We ran vdW-DF-cx on Co3Pd (P4/mmm) and found that its DOS within ~0.2 eV of EF is 1.148 states/eV per atom, its average Fermi velocity is 3.078 10⁵ m/s, its spin polarisation in the vicinity of the Fermi level is -71.74 % and its largest single-site spin moment (m_max) is 1.698 μB. We ran SCAN on hexagonal Sc2AgTiN4 (P-6m2, hexagonal) (-1.5% (0001) biaxial strain) and found that its DOS within ~0.2 eV of EF is 0.128 states/eV per atom. When trigonal TiSnTaS6 (P3m1, trigonal) (-1% (0001) biaxial strain) is calculated with r²SCAN+D3(BJ), the DOS within ~0.2 eV of EF is 0.254 states/eV per atom, the total energy per atom referenced to zero strain is 2.633 meV/atom and the mean in-plane normal stress in the tension-positive convention is -1.970 GPa. When CrAlF5 (Immm) is calculated with DFT (PBEsol), the DOS within ~0.2 eV of EF is 0.180 states/eV per atom, the spin polarisation in the vicinity of the Fermi level is 100 % and the largest single-site spin moment (m_max) is 3.496 μB. When tetragonal FeNiZnPb (P4mm, tetragonal) (keeping the FeNiHgPb lattice) is calculated with DFT (PBEsol), the DOS within ~0.2 eV of EF is 0.964 states/eV per atom, the average Fermi velocity is 2.259 10⁵ m/s, the spin polarisation in the vicinity of the Fermi level is -60.38 % and the largest single-site spin moment (m_max) is 2.760 μB. When trigonal MoVS3Se (P3m1, trigonal) (+1.5% [1-100] uniaxial strain, lateral dimensions fixed) is calculated with vdW-DF2, the DOS within ~0.2 eV of EF is 0.180 states/eV per atom, the spin polarisation in the vicinity of the Fermi level is -52.16 % and the largest single-site spin moment (m_max) is 0.942 μB. When AlGa (P4/mmm) (at 8 GPa) is calculated with DFT (PBEsol) (remark: doubtful), the DOS within ~0.2 eV of EF is 0.354 states/eV per atom. When cubic Laves phase HfV2 (+2% (001) biaxial strain) is calculated with AM05, the DOS within ~0.2 eV of EF is 2.079 states/eV per atom. We ran DFT (r2SCAN) on HfNbO4 (P-4m2) (-0.75% uniaxial strain along [100]) and found that its DOS within ~0.2 eV of EF is 0.665 states/eV per atom. When AgCuSnBi (P3m1) is calculated with DFT (PBEsol), the DOS within ~0.2 eV of EF is 0.393 states/eV per atom and the average Fermi velocity is 8.606 10⁵ m/s. When Pd2Ni2GeSi3 (Pm) (-1% biaxial strain in the (001) plane) is calculated with DFT (PBE), the DOS within ~0.2 eV of EF is 0.349 states/eV per atom, the total energy per atom referenced to zero strain is 2.012 meV/atom and the mean in-plane normal stress in the tension-positive convention is -2.174 GPa. We ran DFT (PBEsol) on AgBi (P4/mmm) and found that its DOS within ~0.2 eV of EF is 0.385 states/eV per atom, its average Fermi velocity is 11.62 10⁵ m/s, its isotropically averaged Drude plasma energy is 7.910 eV, its in-plane Drude plasma frequency is 8.278 eV, its c-axis Drude plasma frequency is 7.118 eV and its (ρλ)_avg over directions is 9.779 10⁻¹⁶ Ω m².